Calculated properties

Formula  Space group  Functional  Magnitude of the Co quadrupole coupling constant [MHz]  Highest NQR transition frequency for Co [MHz]
BaCo<sub>2</sub>Al<sub>9</sub>  P6/mmm, hexagonal  r2SCAN  28.1  6.02